crystal & system & theory & remark & result \\
\hline
dried amorphous SiO2, with strained, exposed Si and 1.4 free OH per nm² & reaction SiHCl3 → SiHCl2* + Cl* (opening one of the surface's Si-O bonds), 1.45 nm² cell, gas at 10 Pa & transition-state theory on HSE06-D3(BJ)//r2SCAN+rVV10 & r2SCAN+rVV10 missed its lab check on sticking probabilities; one patch of a glass that a learned potential made; the slab has a lower form & Arrhenius activation energy E$_{a}$ with the adsorbed state as initial state, T = 250 °C 0.40 eV; common logarithm of the forward reaction rate coefficient (per second, from the adsorbed state) at 250 °C 7.6; log10 of the rate constant of the reverse reaction in s⁻¹ at 250 °C 1.4; log10(forward TOF / s⁻¹) at 250 °C, without the back reaction 1.7 \\
non-crystalline Si$_{3}$N$_{4}$ with 4.3 surface NH$_{2}$ and 4.3 surface NH per square nanometer & reaction N-H* + RuCpEt(CO)2 → N-RuEt(CO)2* + CpH (RuCpEt(CO)2 = dicarbonyl(cyclopentadienyl)(ethyl)ruthenium) at a full inhibitor layer of acetylacetone (enol) (bound by Hacac + NH2* → C5H7O2* + NH3; 3.4 per nm²), less one molecule per cell,, at a gas pressure of 10 Pa, in a 1.16 nm² simulation cell & transition-state theory on optB88-vdW//r2SCAN+rVV10 & not checked against measurements; an unconfirmed saddle; its edge-sharing tetrahedra may be unusually reactive; one patch of a glass that a learned potential made; the slab has a lower form; with estimated vibrations & Arrhenius activation energy E$_{a}$ with the adsorbed state as initial state, T = 250 °C 2.47 eV; common logarithm of the forward reaction rate coefficient (per second, from the adsorbed state) at 250 °C -11.5; log10 of the rate constant of the reverse reaction in s⁻¹ at 250 °C 9.7; log10 of the reaction probability at 250 °C -19.5 \\